Calculated properties

## BiSc₅Te₄ (Immm)
DFT (r2SCAN) results
calculated density: 6.07 g cm⁻³
energy relative to competing phases: 64 meV atom⁻¹
cohesive energy (E_coh): 4.34 eV atom⁻¹
electronic DOS g(EF): 0.68 per eV per atom

## V₅Sb₄ (I4/m), no spin
DFT (r2SCAN) results
calculated density: 7.36 g cm⁻³
cohesive energy (E_coh): 3.89 eV atom⁻¹
electronic DOS g(EF): 0.739 per eV per atom

## Sr₃Te₄ (C2/m)
r²SCAN+rVV10 results
calculated density: 4.82 g cm⁻³
energy relative to competing phases: 229 meV atom⁻¹
cohesive energy (E_coh): 3.76 eV atom⁻¹

## Zr₃Si (P4₂/n)
DFT-PBEsol results
calculated density: 6.27 g cm⁻³
energy relative to competing phases: 20 meV atom⁻¹
electronic DOS g(EF): 1.06 per eV per atom